The (100) surface of NpOSe in P4/nmm (9.5 Å film) was studied in SOGGA (remark: doubtful: it includes the strain energy of another functional's geometry), where its E$_{surf}$ equals 1.15 J/m^2. Within PET-MAD-S 1.6 (machine-learned potential), Ti$_{5}$As$_{2}$S in Pbam (remark: without LO-TO splitting) is found to have a top zone-centre optical mode of 447 cm^-1. Within DFT-PBEsol, a P substitutional on N (site 2 of 4) in Ti$_{2}$W$_{5}$C$_{3}$N$_{4}$ in P3m1 (25% P) is found to have a near-Fermi-level density of states (DOS, window half-width ≈ 0.4 eV) of 0.380 states/eV per atom. A neutral vacancy on the N sublattice (site 1 of 3) in ZrNb$_{2}$N$_{3}$ in P-6m2 (48-atom cell) was studied in r²SCAN+rVV10, where its near-Fermi-level density of states (DOS, window half-width ≈ 0.4 eV) equals 0.320 states/eV per atom. The (110) surface of Cd2OS in Cmc21 (7.0 Å film) was studied in DFT-HSE06 (remark: doubtful: the cells may differ in a second way, such as a distortion that only some of them made, so their differences needn't come from the stated change), where its IP equals 6.60 eV. Within DFT-r2SCAN, an In substitutional on Mn in Heusler MnCo$_{2}$Ge (1 in 8) is found to have a substitution energy of 2.39 eV. Ta substituting for W (site 1 of 2) in W3O8 in P2/c (16.7% Ta) was studied in optB88-vdW (remark: doubtful: the average over energy may be far from the value at the Fermi level itself, and can even change the other way), where its near-Fermi-level density of states (DOS, window half-width ≈ 0.4 eV) equals 0.351 states/eV per atom. Within r²SCAN+D3(BJ), a neutral vacancy on the Sn sublattice (site 5 of 5) in Mg$_{3}$Sn$_{5}$O$_{8}$ in Pm (32-atom cell, from the pure elements) is found to have a formation enthalpy of 1.87 eV. the (100) NbWB surface in Cmcm (8.1 Å film) was studied in DFT-HSE06, where its theoretical band gap equals 0.00 eV. Within optB86b-vdW, a neutral Sb vacancy (site 3 of 3) in GaAl3AsSb3 in P3m1 (32-atom cell, from the pure elements) (remark: doubtful: it includes the strain energy of another functional's geometry) is found to have a formation enthalpy of 2.93 eV. Within MVS, a (100) film of LuAu3 (about 7 Å thick) (remark: doubtful) is found to have a near-Fermi-level density of states (DOS, window half-width ≈ 0.2 eV) of 0.374 states/eV per atom. Within DFT-PBEsol, the (100) Pb$_{3}$SnSe$_{4}$ surface in I4/mmm (6.1 Å film) is found to have an IP of 4.25 eV.